Calculated properties

vdW-DF3-opt2 run on monoclinic ordered Zn₀.₂₅Cd₀.₅Hg₀.₂₅S₀.₇₅Se₀.₂₅ (Pm) finished: ΔH_mix relative to Cd₃HgS₃Se (Pm) and Zn₃HgS₃Se (Pm) = 9.195 meV per atom